First-principles data

1. MnFeCo₃Pd₃ (space group Pmmm), +3% shear strain between [100] and [001]: optB88-vdW D(E) averaged from about 0.2 eV below to about 0.2 eV above EF 1.183 states/eV per atom, spin polarization near the Fermi level -13.76 %, maximum atom-resolved spin moment 2.909 μ_B
2. α-MnS (space group Fm-3m): r2SCAN meta-GGA (remark: not the ground state) D(E) averaged from about 0.2 eV below to about 0.2 eV above EF 0.109 states/eV per atom, spin polarization near the Fermi level 26.62 %, maximum atom-resolved spin moment 4.498 μ_B; vs experimental value: ordered moment = 5 μB (α, for Mn, low temperature, neutron diffraction)
3. Ti₄CN₃ (space group C2/m), +1.6% uniaxial strain along [100]: r2SCAN meta-GGA D(E) averaged from about 0.2 eV below to about 0.2 eV above EF 0.349 states/eV per atom
4. CoNiAl (space group F4̄3m): r2SCAN meta-GGA D(E) averaged from about 0.2 eV below to about 0.2 eV above EF 1.396 states/eV per atom, average Fermi velocity 2.131 10⁵ m/s, spin polarization near the Fermi level -72.19 %, maximum atom-resolved spin moment 1.799 μ_B
5. NbSnS₄ (space group P3m1): r2SCAN meta-GGA D(E) averaged from about 0.2 eV below to about 0.2 eV above EF 0.366 states/eV per atom
6. rhombohedral BiFeO3 (space group R3c), -4.5% biaxial strain in the (0001) plane, other dimensions held: RPBE (remark: not the ground state) D(E) averaged from about 0.2 eV below to about 0.2 eV above EF 0.573 states/eV per atom, spin polarization near the Fermi level -65.55 %, maximum atom-resolved spin moment 2.724 μ_B; vs experimental value: unstrained BiFeO3 (R3c): ordered moment = 3.8 μB (for Fe, approximate)
7. cobalt(II) telluride (CoTe) (space group P6₃/mmc), at 1 GPa: DFT (PBEsol) D(E) averaged from about 0.2 eV below to about 0.2 eV above EF 0.780 states/eV per atom, average Fermi velocity 3.782 10⁵ m/s
8. CrPtS4 (space group P2/m): DFT-LDA D(E) averaged from about 0.2 eV below to about 0.2 eV above EF 0.433 states/eV per atom, spin polarization near the Fermi level 42.68 %, maximum atom-resolved spin moment 2.410 μ_B